Simulation summary

r2SCAN meta-GGA gives the (110) face of tetragonal CoAgCu4 (P4mm, no. 99) (3.7 Å thick) a vacuum work function of 4.62 eV. HSE12s+SOC predicts that the (10-10) face of rhombohedral La2Sc (R32, no. 155) (5.3 Å thick) has a vacuum work function of 3.04 eV. DFT (PBEsol) gives a (101) film of Nb5Ga3 (about 11 Å thick) a vacuum work function of 4.10 eV. HSE06 hybrid DFT gives substitutional Bi on the Zr site (Bi(Zr)) in a sheet of ZrNbSe4 (site fraction 1/6) a vacuum work function of 5.25 eV. r²SCAN+rVV10 gives the (110) face of tetragonal ordered Hf0.25Zr0.25Ti0.5N (P4mm, no. 99) (4.4 Å thick) a vacuum work function of 2.91 eV. r2SCAN meta-GGA predicts that the (001) face of B19 VPt (19.0 Å thick) has a vacuum work function of 4.99 eV. PBEsol+D3 predicts that the (100) face of TlSe-type In0.5Ga0.5Se (I4/mcm, no. 140) (12.2 Å thick) (remark: doubtful) has a vacuum work function of 5.04 eV. DFT (PBEsol) gives the (100) face of tetragonal UBi2 (P4/nmm, no. 129) (11.0 Å thick) (remark: not the ground state) a vacuum work function of 3.93 eV. HSE12s gives a (010) film of V3W3Cr2 (about 8 Å thick ({110} on the underlying tetragonal axes), with Mo for the outermost V) a vacuum work function of 4.91 eV. DFT (PBEsol) predicts that the (110) face of cubic UCo (I213, no. 199) (4.4 Å thick) has a vacuum work function of 3.54 eV. WC gives the (010) face of orthorhombic MgTiAu4 (Cmmm, no. 65) (12.9 Å thick) a vacuum work function of 4.86 eV. r2SCAN meta-GGA gives a (001) film of NiCu (about 8 Å thick ({10-11} on the underlying hexagonal axes)) a vacuum work function of 4.33 eV.